{"compound": "an isolated pair of neutral Tc and Sb atoms", "system": "lowest electronic state found, relative to the separate atoms", "method": "scalar-relativistic LDA", "remark": "not checked against measurements", "pair interaction energy at an interatomic distance of 2.4 Å [eV]": -3.677}
{"compound": "system of two uncharged Ni atoms in free space", "system": "lowest state found, E(AB) − E(A) − E(B)", "method": "scalar-relativistic Hartree-Fock", "remark": "not checked against measurements", "pair interaction energy at an interatomic distance of 1.2 Å [eV]": 34.10, "pair interaction energy at an interatomic distance of 1.3 Å [eV]": 22.95, "pair interaction energy at an interatomic distance of 1.4 Å [eV]": 16.01, "pair interaction energy at an interatomic distance of 1.5 Å [eV]": 11.50, "pair interaction energy at an interatomic distance of 1.6 Å [eV]": 8.301, "pair interaction energy at an interatomic distance of 1.8 Å [eV]": 4.392}
{"compound": "the gas-phase reaction [Hf(NH2)4]2 → 2 Hf(NH2)4", "method": "a collision-limit estimate on CCSD(T)//PBE0-D3(BJ)", "remark": "not checked against measurements", "log10 of an upper bound on the high-pressure rate constant in s⁻¹ at 200 °C": 1.7, "log10 of an upper bound on the high-pressure rate constant in s⁻¹ at 300 °C": 5.1, "log10 of an upper bound on the high-pressure rate constant in s⁻¹ at 400 °C": 7.5}
{"compound": "single-layer WSe2 capped with one WSSe layer (Se-W-S, S outermost) in AbA-CbC stacking order", "system": "atomic planes listed from the bottom, A/B/C for anions, layers strained to share one in-plane unit cell", "method": "rev-vdW-DF2 with spin-orbit coupling", "remark": "not checked against measurements", "calculated energy band gap [eV]": 1.16}
{"compound": "clean (110) facet of Mo", "system": "reaction Ta(NMe2)5 → TaC8H24N4* + C2H6N* (Ta(NMe2)5 = pentakis(dimethylamido)tantalum), slab cell with a surface area of 1.12 nm²", "method": "optB88-vdW//r2SCAN+rVV10", "remark": "not checked against measurements", "reaction energy from the separated reactants to the adsorbed products, with the surface annealed [eV]": -3.11}
{"compound": "perovskite BaTiO3 with 4 Hf for Ti in 8 formula units", "system": "one quasi-random cell, stress-free, space group Cc, pseudocubic axes a ≤ b ≤ c", "method": "DFT (LDA)", "remark": "the same calculation in PBEsol on the r2SCAN+rVV10 structure missed its lab check", "electronic dielectric constant along a": 5.33, "high-frequency dielectric constant along b": 5.30, "ε_∞ along c": 5.30}
{"compound": "alpha-quartz silica", "system": "Pd incorporated on the Si sublattice, total spin moment of 1 μB in the -1 charge state and 0 μB in the -2 charge state, with a metastable structure in the -2 charge state", "method": "HISS", "remark": "a lower state was found", "generalised configuration coordinate offset ΔQ between the -1 and -2 charge states [amu^½ Å]": 7.60, "largest atom displacement on changing charge state, -1/-2 [Å]": 0.73}
{"compound": "amorphous InGaZnO4 of low density (5.24 g/cm³)", "system": "O atom (bonded to 2 In and 1 Zn; 3.29 Å from the defect) at interstitial H (charge -1; as a hydroxyl; nearest metals Zn at 2.5 Å, In at 2.5 Å, In at 2.6 Å, Zn at 2.6 Å and In at 3.6 Å)", "method": "HSE06 on r2SCAN geometries", "remark": "such values missed their lab check; a learned potential made the glass; metals trap two of the electrons, and in HSE06 such forms are almost never as stable as charge +1; includes a lasting rearrangement of the glass", "nuclear quadrupole coupling constant C_Q of ¹⁷O [MHz]": 5.40}
{"compound": "clean TiN(100) surface", "system": "bis(ethylcyclopentadienyl)ruthenium adsorbed on a full inhibitor layer of acetylacetone (enol) (bound by Hacac → C5H7O2* + ½ H2; 3.4 per nm²), surface cell area 1.78 nm², p = 10 Pa", "method": "transition-state theory on r2SCAN+rVV10", "remark": "not checked against measurements; its electronic state is in doubt; with estimated vibrations", "log10(equilibrium coverage) of the molecularly adsorbed species at 250 °C, as a fraction of sites and with reactions neglected": -9.3}
{"compound": "gaseous Zn(SMe)2", "system": "name: bis(methanethiolato)zinc", "method": "binary-encounter-Bethe (BEB) theory on Hartree-Fock orbitals with an ωB97M-V threshold", "remark": "not checked against measurements", "electron-impact total ionization cross section (TICS) at 70 eV [Å²]": 16.1, "electron-impact total ionization cross section (TICS) at 100 eV [Å²]": 15.4, "electron-impact total ionization cross section (TICS) at 200 eV [Å²]": 12.1, "electron-impact total ionization cross section (TICS) at 500 eV [Å²]": 7.18, "electron-impact total ionization cross section (TICS) at 1000 eV [Å²]": 4.42}
{"compound": "tetragonal polymorph of ZrO2 (P42/nmc)", "system": "in-plane cell vectors of the polar phase's (111) plane scaled by +1% biaxial strain, own orientation of lowest energy", "method": "DFT-r2SCAN", "remark": "not checked against measurements", "tr(ε_∞)/3": 5.06}
{"compound": "zinc-blende InP", "space_group": "F-43m", "system": "Sr on In's site", "method": "DFT-HSE06", "remark": "a charge may not be stable; not checked against measurements", "luminescence band width at 300 K for capture of an electron by the defect with charge 0 [eV]": 0.33}